Computed values

At the r2SCAN+rVV10 level, the reaction GeH3CH3(g) → GeH2CH3* + H* (dissociative adsorption) at the two atoms of one dimer (bare Si and bare Si) on otherwise H-terminated Si(001)-(2×1) (surface cell area 2.36 nm²) shows a d(Ge–Si) at the TS (bond formed) of 3.01 Å, a d(H–Si) at the TS (bond formed) of 1.59 Å, a d(Ge–H) at the TS (bond cleaved) of 1.83 Å and a lower bound on the size of the imaginary frequency along the reaction coordinate at the TS of 158 cm-1.

According to r2SCAN+rVV10, the reaction Ge2H6(g) → GeH3* + GeH3* (dissociative adsorption; GeH3 goes to the Si atom and GeH3 to the Ge atom) at the two atoms of one dimer (bare Si and bare Ge) on otherwise H-terminated Si(001)-(2×1) (surface cell area 2.36 nm²) has a d(Ge–Si) at the TS (bond formed) of 2.94 Å, a transition-state interatomic distance of the Ge–Ge bond made in the reaction of 2.75 Å, a d(Ge–Ge) at the TS (bond cleaved) of 2.65 Å and a lower bound on the size of the imaginary frequency along the reaction coordinate at the TS of 222 cm-1.

According to r2SCAN+rVV10, the reaction GeH4(g) → GeH3* + H* (dissociative adsorption) at the two atoms of one dimer (bare Si and bare Si) on bare Si(001)-2×1 surface with one As atom buried just below the reaction site (surface cell area 2.36 nm²) has a d(Ge–Si) at the TS (bond formed) of 2.94 Å, a d(H–Si) at the TS (bond formed) of 1.59 Å, a d(Ge–H) at the TS (bond cleaved) of 1.85 Å and a lower bound on the size of the imaginary frequency along the reaction coordinate at the TS of 242 cm-1.